DFT results

* niobium fluoride NbF3 [Pm-3m, no. 221]: r²SCAN spin polarisation of the current, negative for the minority spin 100 %, lowest plasma frequency of any direction 2.71 eV, highest plasma frequency of any direction 2.71 eV, resistivity times mean free path 21.3 10⁻¹⁶ Ω m², resistivity times mean free path, along the best axis 21.3 10⁻¹⁶ Ω m², resistivity times mean free path, along the worst axis 21.3 10⁻¹⁶ Ω m²
* scandium titanium niobium boride ScTiNbB6 [P-6m2, no. 187]: r²SCAN formation energy -0.99 eV per atom